First-principles data

Crystal & System & Functional & Result \\
\hline
aqueous [Pt(NH3)3(OH)]⁺ & square planar, singlet & ωB97M-V/SMD//B3LYP-D4 with no outer waters & HOMO energy -8.927 eV; LUMO energy (may be a diffuse state) 0.749 eV; continuum solvation energy -323.2 kJ/mol; dipole moment (about the center of mass) 10.17 D \\
[MoO2(C7H4O3)(OH)(H2O)]⁻ in aqueous solution & distorted octahedral, singlet, ligand bound by 1 carboxyl O and 1 phenolic O; ligand, in any protonation state: salicylate & ωB97M-V/SMD//B3LYP-D4 with no outer waters & HOMO energy -8.392 eV; LUMO energy (may be a diffuse state) 0.032 eV; continuum solvation energy -272.3 kJ/mol; dipole moment (about the center of mass) 13.12 D \\
[Sc(C6H5O7)(OH)(H2O)3]⁻ in aqueous solution & distorted capped trigonal prismatic, singlet, ligand bound by 1 alcohol OH and 2 carboxyl O, protonated at coordinated alcohol O; ligand, in any protonation state: citrate & ωB97M-V/SMD//B3LYP-D4 with no outer waters & HOMO energy -9.684 eV; LUMO energy (may be a diffuse state) 0.590 eV; continuum solvation energy -422.0 kJ/mol; dipole moment (about the center of mass) 20.53 D \\
aqueous [Te(C3H3O4)(OH)3] & seesaw, singlet, ligand bound by 1 carboxyl O, protonated at carboxyl O; ligand, in any protonation state: malonate & ωB97M-V/SMD//B3LYP-D4 with no outer waters & HOMO energy -10.451 eV; LUMO energy (may be a diffuse state) 0.287 eV; continuum solvation energy -120.0 kJ/mol; dipole moment 9.16 D \\